Computed values

Calculations on the Zn12Sn5Si7N24(11-1) surface (C2) with DFT (r2SCAN) (remark: may be polar) yield a specific surface energy of 2.1 J/m². With hybrid DFT (HSE06), we obtain for Sc3InS6 (R3) a computed minimum direct energy gap of 2.83 eV and a computed band gap including spin-orbit coupling of 2.38 eV.